Calculated properties

At the MACE-MPA-0 (machine-learned potential) level, SrLaCuO4 (Cmcm) shows a formation energy of -2.38 eV per atom.

According to GGA-PBEsol, GaSn2 (P2) has a formation energy of 0.01 eV per atom.

At the r2SCAN meta-GGA level, ordered PtGe0.25Si0.75 (Pm) shows a formation energy of -0.63 eV per atom.

According to GGA-PBEsol, ordered BeHg0.5Zn1.5S3 (P3m1) has a formation energy of -0.75 eV per atom.

According to GGA-PBEsol, TaSi4C5 (P3m1) has a formation energy of -0.10 eV per atom.

According to r²SCAN+rVV10, ordered PbS0.5Se0.5 (Amm2) (remark: doubtful: it includes the strain energy of another functional's geometry) has a formation energy of -0.68 eV per atom.

According to SevenNet-l3i5 (machine-learned potential), Gd2TiAlO6 (P4/mmm) has a formation energy of -3.10 eV per atom.

According to SevenNet-l3i5 (machine-learned potential), CaTi2O5 (Cmcm) has a formation energy of -3.07 eV per atom.

According to GGA-PBE, SrNb3O6 (R3m) has a formation energy of -2.18 eV per atom.

At the MACE-MPA-0 (machine-learned potential) level, ordered WS0.25Te1.75 (P3m1) (remark: doubtful: it includes the strain energy of another functional's geometry) shows a formation energy of -0.16 eV per atom.

According to LAK, AgLiCl2 (R-3m) (remark: doubtful: it includes the strain energy of another functional's geometry) has a formation energy of -1.46 eV per atom.

According to GGA-PBE, Pb4HfO6 (R-3c) has a formation energy of -1.57 eV per atom.

According to GGA-PBEsol, LuTe (F-43m) has a formation energy of -0.63 eV per atom.

At the MACE-MPA-0 (machine-learned potential) level, Cs4Br3Cl (Im-3m) shows a formation energy of -1.91 eV per atom.

According to GGA-PBEsol, ordered PbS0.4Se0.4Te0.2 (Amm2) has a formation energy of -0.47 eV per atom.

According to TPSS, SrSiSb (R3) (remark: doubtful: it includes the strain energy of another functional's geometry) has a formation energy of -0.37 eV per atom.

At the GGA-PBEsol level, L12 Fe3Ge shows a formation energy of -0.14 eV per atom.

According to rev-vdW-DF2, CsTeSeO6 (Imma) (remark: doubtful: it includes the strain energy of another functional's geometry) has a formation energy of -1.11 eV per atom.

According to PET-OMAD-S (machine-learned potential), Sr6GaAs5 (P6_3/mcm) has a formation energy of -1.04 eV per atom.

According to SevenNet-0 (machine-learned potential), SnGeTi4O12 (C2) has a formation energy of -2.54 eV per atom.

At the GGA-PBE level, SnGeSe4 (Cmmm) shows a formation energy of -0.02 eV per atom.

According to vdW-DF-cx, ordered In0.75Ga0.25As (Cm) (remark: doubtful: it includes the strain energy of another functional's geometry) has a formation energy of -0.21 eV per atom.

At the MACE-MPA-0 (machine-learned potential) level, CsPbBr3 (I4/mcm) shows a formation energy of -1.47 eV per atom.

According to r2SCAN meta-GGA, ordered WNbGe0.5Si3.5 (Pm) (remark: doubtful: it includes the strain energy of another functional's geometry) has a formation energy of -0.31 eV per atom.